Calculated properties

rhombohedral NaLiTaNbO6 (space group R3, No. 146) by HSEsol (remark: doubtful: it includes the strain energy of another functional's geometry) → mixing enthalpy with respect to R3 Li2TaNbO6 and R3 Na2TaNbO6 18.44 meV per atom